Calculated properties

r²SCAN+rVV10 run on Sm3Au3Sb4 (samarium gold antimonide) in I-43d finished: mass density = 10.28 g/cm3, decomposition energy (negative if stable) = -58 meV/atom